First-principles data

Zr2Hf2C3N (R-3m)
functional: optB88-vdW
formation energy from the elements: -1.4 eV per atom

GeSi2O6 (C222), external pressure of 9 GPa
functional: PBEsol
calculated lowest direct band-gap energy E_dir: 4.838 eV